Computed values

1. monoclinic Li3Ni4SbO8 (space group C2/m), temperature: 300: Boltzmann equation in PET-OMat, on a structure that the potential relaxed and DFT didn't mode-averaged relative phonon linewidth ⟨Γ/ω⟩ (MLFF + BTE, 300 K) 7.68 %, Γ_4ph/Γ_total of heat-carrying modes (300 K, BTE, ML potential) 17.0 %, phonon mean-free-path at a normalised accumulated thermal conductivity of 0.5 at 300 K (Peierls–Boltzmann equation, ML interatomic potential) 15.9 nm
2. cubic BaPo (space group Fm-3m): r2SCAN+rVV10 formation energy -1.9 eV atom⁻¹